First-principles data

compound  method  remark  Si-I distance in the transition state (breaking bond) [Å]  magnitude of the transition state's imaginary frequency (rigid slab) [cm-1]  net Bader charge on the adsorbate in the transition state [e]  zero-point correction to the forward barrier [eV]
SiHI₂(a) → SiHI(a) + I(a) on CoSi₂(110)-Co/Si  rev-vdW-DF2  -  2.75  5  -0.05  -0.01
the reaction SiI2N(C(CH3)(NCH(CH3)2))(CH(CH3)2)* → SiIN(C(CH3)(NCH(CH3)2))(CH(CH3)2)* + I* on Co/Si-terminated CoSi(100)  rev-vdW-DF2  close to its periodic image, so may depend on the cell's size  3.88  27  -0.34  -0.01
dissociation of adsorbed SiH₃I into adsorbed SiH₃ and I on Ni/Si-terminated NiSi(010) (b < a < c setting)  rev-vdW-DF2  it probably has a faster way to split  2.85  76  -0.12  -0.02